Computed values

| compound | case | functional | remark | per-cell infrared absorption intensity for light polarized normal to the surface [km/mol] |
|---|---|---|---|---|
| α-cristobalite SiO2(101) with 4.9 single silanols per nm² | band of the bend of OH bonded to Si (mixed with the motion of the slab's own bonds; one mode per cell) at the reacting site before the step O-HfCl3* + H → O-HfCl2* + HCl (earlier: HfCl4 binds at O-H and loses Cl as HCl), 1.6 nm² cell | r²SCAN+rVV10 | not checked against measurements; less sure, as it couples to atoms that were held | 37 |